Calculations on InTeI (P21/c) with r2SCAN+rVV10 yield a principal component of the electric field gradient at the indium site of -4.52 ×10²¹ V/m², an asymmetry parameter of the electric field gradient at In of 0.69, an absolute value of eQV_zz/h at the indium nucleus of 84.4 MHz, a highest ν_NQR(In) of 13.5 MHz, a principal component of the electric field gradient at the tellurium site of -17.0 ×10²¹ V/m² and an asymmetry parameter of the electric field gradient at Te of 0.58.

Calculations on Ta3Zn2N (P4132, No. 213) with r²SCAN yield a principal component of the electric field gradient at the tantalum site of 32.3 ×10²¹ V/m², an asymmetry parameter of the electric field gradient at Ta of 0.23, an absolute value of eQV_zz/h at the tantalum nucleus of 2479 MHz, a highest ν_NQR(Ta) of 528 MHz, a principal component of the electric field gradient at the zinc site of -3.06 ×10²¹ V/m² and an asymmetry parameter of the electric field gradient at Zn of 0.00.

With r²SCAN, we obtain for Sr2CaF7 (C2/m) a principal component of the electric field gradient at the strontium site of 1.50 ×10²¹ V/m², an asymmetry parameter of the electric field gradient at Sr of 0.63, an absolute value of eQV_zz/h at the strontium nucleus of 11.0 MHz, a highest ν_NQR(Sr) of 1.78 MHz, a principal component of the electric field gradient at the calcium site of -1.67 ×10²¹ V/m² and an asymmetry parameter of the electric field gradient at Ca of 0.13.

With r2SCAN+U, we obtain for Sr2FePtO6 (P21/c, No. 14) a principal component of the electric field gradient at the strontium site of -3.26 ×10²¹ V/m², an asymmetry parameter of the electric field gradient at Sr of 0.67, an absolute value of eQV_zz/h at the strontium nucleus of 24.0 MHz, a highest ν_NQR(Sr) of 3.86 MHz, a principal component of the electric field gradient at the iron site of 0.20 ×10²¹ V/m² and an asymmetry parameter of the electric field gradient at Fe of 0.95.

Calculations on C4H12Cl3CuN2 (C2/c, No. 15) with r2SCAN+rVV10 yield a principal component of the electric field gradient at the nitrogen site of -2.00 ×10²¹ V/m², an asymmetry parameter of the electric field gradient at N of 0.78, an absolute value of eQV_zz/h at the nitrogen nucleus of 0.987 MHz, a highest ν_NQR(N) of 0.932 MHz, a principal component of the electric field gradient at the copper site of 12.9 ×10²¹ V/m² and an asymmetry parameter of the electric field gradient at Cu of 0.12.

Calculations on LaYTeO6 (P-31c, No. 163) with r²SCAN yield a principal component of the electric field gradient at the lanthanum site of -0.055 ×10²¹ V/m², an asymmetry parameter of the electric field gradient at La of 0.00, an absolute value of eQV_zz/h at the lanthanum nucleus of 0.276 MHz, a highest ν_NQR(La) of 0.059 MHz, a principal component of the electric field gradient at the yttrium site of 10.2 ×10²¹ V/m² and an asymmetry parameter of the electric field gradient at Y of 0.00.

Calculations on CsPuGeSe3 (P21/m, No. 11) with r2SCAN+rVV10 yield a principal component of the electric field gradient at the cesium site of -6.73 ×10²¹ V/m², an asymmetry parameter of the electric field gradient at Cs of 0.70, an absolute value of eQV_zz/h at the cesium nucleus of 0.558 MHz, a highest ν_NQR(Cs) of 0.113 MHz, a principal component of the electric field gradient at the germanium site of -8.55 ×10²¹ V/m² and an asymmetry parameter of the electric field gradient at Ge of 0.30.

With r2SCAN+rVV10, we obtain for Rb4SnSiTe6 (P1, No. 1) a principal component of the electric field gradient at the tin site of -10.1 ×10²¹ V/m², an asymmetry parameter of the electric field gradient at Sn of 0.94, a principal component of the electric field gradient at the silicon site of 2.56 ×10²¹ V/m² and an asymmetry parameter of the electric field gradient at Si of 0.92.

With r²SCAN, we obtain for TiFeIr2 (P4/mmm, No. 123) a principal component of the electric field gradient at the titanium site of -1.22 ×10²¹ V/m², an asymmetry parameter of the electric field gradient at Ti of 0.00, an absolute value of eQV_zz/h at the titanium nucleus of 7.27 MHz, a highest ν_NQR(Ti) of 1.56 MHz, a principal component of the electric field gradient at the iron site of 2.30 ×10²¹ V/m² and an asymmetry parameter of the electric field gradient at Fe of 0.00.

Calculations on Sc8FeCo2 (C2/m, No. 12) with r²SCAN yield a principal component of the electric field gradient at the iron site of 1.89 ×10²¹ V/m², an asymmetry parameter of the electric field gradient at Fe of 0.37, a principal component of the electric field gradient at the cobalt site of -4.73 ×10²¹ V/m², an asymmetry parameter of the electric field gradient at Co of 0.99, an absolute value of eQV_zz/h at the cobalt nucleus of 48.0 MHz and a highest ν_NQR(Co) of 9.21 MHz.

Calculations on Sc2MgAl5 (Amm2) with r²SCAN yield a principal component of the electric field gradient at the magnesium site of -0.58 ×10²¹ V/m², an asymmetry parameter of the electric field gradient at Mg of 0.42, an absolute value of eQV_zz/h at the magnesium nucleus of 2.80 MHz and a highest ν_NQR(Mg) of 0.815 MHz.

Calculations on LaZn2 (Imma) with r²SCAN yield a principal component of the electric field gradient at the lanthanum site of 7.53 ×10²¹ V/m², an asymmetry parameter of the electric field gradient at La of 0.02, an absolute value of eQV_zz/h at the lanthanum nucleus of 37.5 MHz, a highest ν_NQR(La) of 8.04 MHz, a principal component of the electric field gradient at the zinc site of 1.62 ×10²¹ V/m² and an asymmetry parameter of the electric field gradient at Zn of 0.38.

Calculations on CuSeO3 (C2/m) with r2SCAN+U+rVV10 yield a principal component of the electric field gradient at the copper site of -16.4 ×10²¹ V/m², an asymmetry parameter of the electric field gradient at Cu of 0.01, an absolute value of eQV_zz/h at the copper nucleus of 87.0 MHz, a highest ν_NQR(Cu) of 43.5 MHz, a principal component of the electric field gradient at the selenium site of -35.4 ×10²¹ V/m² and an asymmetry parameter of the electric field gradient at Se of 0.21.

Calculations on La2RhRuO8 (P-1) with r²SCAN yield a principal component of the electric field gradient at the lanthanum site of 9.44 ×10²¹ V/m², an asymmetry parameter of the electric field gradient at La of 0.60, an absolute value of eQV_zz/h at the lanthanum nucleus of 47.0 MHz, a highest ν_NQR(La) of 9.71 MHz, a principal component of the electric field gradient at the rhodium site of 4.64 ×10²¹ V/m² and an asymmetry parameter of the electric field gradient at Rh of 0.78.

Calculations on SrY5 (Cm, No. 8) with r²SCAN yield a principal component of the electric field gradient at the strontium site of 2.33 ×10²¹ V/m², an asymmetry parameter of the electric field gradient at Sr of 0.80, an absolute value of eQV_zz/h at the strontium nucleus of 17.2 MHz and a highest ν_NQR(Sr) of 2.72 MHz.

Calculations on TaRhPdPt (I-4m2, No. 119) with r²SCAN yield a principal component of the electric field gradient at the palladium site of -10.7 ×10²¹ V/m², an asymmetry parameter of the electric field gradient at Pd of 0.00, an absolute value of eQV_zz/h at the palladium nucleus of 171 MHz and a highest ν_NQR(Pd) of 51.2 MHz.

Calculations on La5Zn2Sb (I4/mcm, No. 140) with r²SCAN yield a principal component of the electric field gradient at the zinc site of -3.25 ×10²¹ V/m², an asymmetry parameter of the electric field gradient at Zn of 0.70, an absolute value of eQV_zz/h at the zinc nucleus of 9.60 MHz, a highest ν_NQR(Zn) of 2.67 MHz, a principal component of the electric field gradient at the antimony site of -14.0 ×10²¹ V/m² and an asymmetry parameter of the electric field gradient at Sb of 0.00.

Calculations on NH4AuI3 (P-1, No. 2) with r2SCAN+rVV10 yield a principal component of the electric field gradient at the nitrogen site of 0.44 ×10²¹ V/m², an asymmetry parameter of the electric field gradient at N of 0.49, an absolute value of eQV_zz/h at the nitrogen nucleus of 0.219 MHz and a highest ν_NQR(N) of 0.191 MHz.

Calculations on YCu2Al2 (I4/mmm) with r²SCAN yield a principal component of the electric field gradient at the yttrium site of 4.55 ×10²¹ V/m², an asymmetry parameter of the electric field gradient at Y of 0.00, a principal component of the electric field gradient at the copper site of -0.37 ×10²¹ V/m², an asymmetry parameter of the electric field gradient at Cu of 0.00, an absolute value of eQV_zz/h at the copper nucleus of 1.95 MHz and a highest ν_NQR(Cu) of 0.973 MHz.

With r²SCAN, we obtain for Bi2ZnO4 (C2/m, No. 12) a principal component of the electric field gradient at the bismuth site of -61.4 ×10²¹ V/m², an asymmetry parameter of the electric field gradient at Bi of 0.36, an absolute value of eQV_zz/h at the bismuth nucleus of 626 MHz, a highest ν_NQR(Bi) of 103 MHz, a principal component of the electric field gradient at the zinc site of -9.36 ×10²¹ V/m² and an asymmetry parameter of the electric field gradient at Zn of 0.49.

Calculations on Co3B7O13Cl (R3c, No. 161) with r2SCAN+U yield a principal component of the electric field gradient at the cobalt site of 9.38 ×10²¹ V/m², an asymmetry parameter of the electric field gradient at Co of 0.54, an absolute value of eQV_zz/h at the cobalt nucleus of 95.2 MHz, a highest ν_NQR(Co) of 19.8 MHz, a principal component of the electric field gradient at the chlorine site of -2.29 ×10²¹ V/m² and an asymmetry parameter of the electric field gradient at Cl of 0.02.

Calculations on Sr2CaNbO6 (C2/m, No. 12) with r²SCAN yield a principal component of the electric field gradient at the strontium site of -4.56 ×10²¹ V/m², an asymmetry parameter of the electric field gradient at Sr of 0.48, an absolute value of eQV_zz/h at the strontium nucleus of 33.6 MHz, a highest ν_NQR(Sr) of 5.50 MHz, a principal component of the electric field gradient at the calcium site of -1.38 ×10²¹ V/m² and an asymmetry parameter of the electric field gradient at Ca of 0.44.

With r2SCAN+U, we obtain for NiMoO4 (P21/c, No. 14) a principal component of the electric field gradient at the nickel site of -1.56 ×10²¹ V/m², an asymmetry parameter of the electric field gradient at Ni of 0.41, an absolute value of eQV_zz/h at the nickel nucleus of 6.09 MHz, a highest ν_NQR(Ni) of 3.13 MHz, a principal component of the electric field gradient at the molybdenum site of 6.41 ×10²¹ V/m² and an asymmetry parameter of the electric field gradient at Mo of 0.45.

With r²SCAN, we obtain for Sc2ZrAs2 (P4/mbm, No. 127) a principal component of the electric field gradient at the scandium site of 1.02 ×10²¹ V/m², an asymmetry parameter of the electric field gradient at Sc of 0.29, an absolute value of eQV_zz/h at the scandium nucleus of 5.43 MHz, a highest ν_NQR(Sc) of 1.15 MHz, a principal component of the electric field gradient at the zirconium site of -3.83 ×10²¹ V/m² and an asymmetry parameter of the electric field gradient at Zr of 0.00.

Calculations on Hf2WO4(PO4)2 (Pbcn, No. 60) with r²SCAN yield a principal component of the electric field gradient at the hafnium site of -11.6 ×10²¹ V/m², an asymmetry parameter of the electric field gradient at Hf of 0.27, an absolute value of eQV_zz/h at the hafnium nucleus of 947 MHz, a highest ν_NQR(Hf) of 202 MHz, a principal component of the electric field gradient at the tungsten site of 3.86 ×10²¹ V/m² and an asymmetry parameter of the electric field gradient at W of 0.40.

With r²SCAN, we obtain for Sc5Pd4Cu (P4/mmm, No. 123) a principal component of the electric field gradient at the copper site of 1.22 ×10²¹ V/m², an asymmetry parameter of the electric field gradient at Cu of 0.00, an absolute value of eQV_zz/h at the copper nucleus of 6.50 MHz and a highest ν_NQR(Cu) of 3.25 MHz.

Calculations on ordered Sr0.25Ca0.75S (P4/mmm, No. 123) with r²SCAN yield a principal component of the electric field gradient at the strontium site of 2.31 ×10²¹ V/m², an asymmetry parameter of the electric field gradient at Sr of 0.00, an absolute value of eQV_zz/h at the strontium nucleus of 17.0 MHz and a highest ν_NQR(Sr) of 2.84 MHz.

Calculations on Y2MgN (P63/mmc, No. 194) with r²SCAN yield a principal component of the electric field gradient at the nitrogen site of 0.34 ×10²¹ V/m², an asymmetry parameter of the electric field gradient at N of 0.00, an absolute value of eQV_zz/h at the nitrogen nucleus of 0.166 MHz and a highest ν_NQR(N) of 0.125 MHz.

Calculations on TiNiRhIn (I-4m2) with r²SCAN yield a principal component of the electric field gradient at the titanium site of 0.13 ×10²¹ V/m², an asymmetry parameter of the electric field gradient at Ti of 0.00, an absolute value of eQV_zz/h at the titanium nucleus of 0.784 MHz, a highest ν_NQR(Ti) of 0.168 MHz, a principal component of the electric field gradient at the nickel site of -4.17 ×10²¹ V/m² and an asymmetry parameter of the electric field gradient at Ni of 0.00.

Calculations on Cs7Au4At (Cm) with r²SCAN yield a principal component of the electric field gradient at the astatine site of -6.72 ×10²¹ V/m² and an asymmetry parameter of the electric field gradient at At of 0.49.

With r²SCAN, we obtain for Sc3Ru3As2P (P-62m, No. 189) a principal component of the electric field gradient at the phosphorus site of -1.22 ×10²¹ V/m² and an asymmetry parameter of the electric field gradient at P of 0.00.

Calculations on Na3Sc2InO6 (C2/m, No. 12) with r²SCAN yield a principal component of the electric field gradient at the scandium site of 1.96 ×10²¹ V/m², an asymmetry parameter of the electric field gradient at Sc of 0.03, an absolute value of eQV_zz/h at the scandium nucleus of 10.4 MHz, a highest ν_NQR(Sc) of 2.23 MHz, a principal component of the electric field gradient at the indium site of 5.19 ×10²¹ V/m² and an asymmetry parameter of the electric field gradient at In of 0.05.